Computed values

cation-deficient wurtzite Al₀.₇₅Sc₀.₂₅N with 4.17% of cation sites vacant to compensate Zr on 12.5% of cation sites, unstressed, disorder represented by a single Al₂₈Sc₁₂Zr₆N₄₈ quasirandom cell; HSE06 (remark: the same calculation in r2SCAN+rVV10 missed its lab check); electromechanical coupling kt² 23.3 %
AlN (wurtzite, P6_3mc), at the equilibrium lattice parameters; r²SCAN+rVV10 (remark: this method missed its lab check); electromechanical coupling kt² 6.8 %
wurtzite Al0.75Sc0.25N with Ga on 8.33% of the cation sites, stress-free, one quasi-random Al32Sc12Ga4N48 cell; LDA (remark: the same calculation in r2SCAN+rVV10 missed its lab check); electromechanical coupling kt² 17.0 %
wurtzite Al₀.₇₅Sc₀.₂₅N:Ca (6.25% of cation sites) with compensating N vacancies (2.08% of N sites), unstressed, disorder represented by a single Al₃₃Sc₁₂Ca₃N₄₇ quasirandom cell; r²SCAN+rVV10 (remark: this method missed its lab check); electromechanical coupling kt² 20.2 %
calcium- and silicon-codoped wurtzite Al₀.₇₅Sc₀.₂₅N, with 4.17% and 4.17% of cation sites occupied, respectively, unstressed, disorder represented by a single Al₃₂Sc₁₂Si₂Ca₂N₄₈ quasirandom cell; LDA (remark: the same calculation in r2SCAN+rVV10 missed its lab check); electromechanical coupling kt² 18.1 %
calcium- and zirconium-codoped wurtzite AlN, with 16.7% and 16.7% of cation sites occupied, respectively, (0001) thin film under +1% biaxial strain, one quasirandom Al₃₂Ca₈Zr₈N₄₈ supercell; r²SCAN+rVV10 (remark: this method missed its lab check); electromechanical coupling kt² 14.1 %
Sc-doped wurtzite GaN with Sc on 16.7% of cation sites, (0001) thin film under -3% biaxial strain, one quasirandom Ga₄₀Sc₈N₄₈ supercell; r2SCAN (remark: not checked against measurements); electromechanical coupling kt² 0.7 %
Sc-doped wurtzite AlN with Sc on 12.5% of cation sites, unstressed, disorder represented by a single Al₄₂Sc₆N₄₈ quasirandom cell; LDA (remark: the same calculation in r2SCAN+rVV10 missed its lab check); electromechanical coupling kt² 12.5 %